Computed values

crystal	space group	functional	formation enthalpy [eV/atom]
W5Cr	Cmmm, no. 65	r2SCAN	0.1
Li4Ti3S8	R-3m, no. 166	r2SCAN	-1.5
NaRu(PO4)2	R-3, no. 148	r2SCAN	-1.9
TiNb2Ru5B2	P4/mbm	r2SCAN	-0.6
La6PtAg5	Cmmm, no. 65	r2SCAN	-0.4
SrCuZnGe2	I-4m2, no. 119	r2SCAN	-0.4
HfZr2Ni3PdAs4	Pm, no. 6	r2SCAN	-0.8
ordered V2In0.5Al0.5	P4/mmm, no. 123	r2SCAN	-0.1